Simulation summary

WC run on Cu₂ZnSnS₄ (copper zinc tin sulfide) (space group I4̄2m, No. 121), Mn_Cu, 12.5% Mn-doped (remark: doubtful: the moment doesn't fit the electron count, so bands are partly filled on this k-mesh) finished: net spin moment of the cell = 4.488 μB, largest spin moment on one atom = 4.178 μB